DFT results

- gas-phase silyl group transfer between VOCl3 and Si2Cl6 producing VO(SiCl3)Cl2 and SiCl4: ωB97M-V//ωB97X-D3(BJ) (remark: not checked against measurements) 298 K activation enthalpy for the singlet channel measured from the separated-reactant asymptote 219.9 kJ/mol